DFT results

Q: What does LDA give for PbSnSTe (space group Pmmn, orthorhombic) (remark: doubtful: it includes the strain energy of another functional's geometry)?
A: The ΔH<sub>f</sub> is -0.39 eV/atom.

Task: estimate the PBE result for a neutral vacant platinum site (Va<sub>Pt</sub>) in PtTe (space group R-3m, rhombohedral) ((0001)-oriented, in-plane biaxial strain of -1%, supercell size 28 atoms).
Answer: DOS within ~0.4 eV of E<sub>F</sub> 0.479 states/eV per atom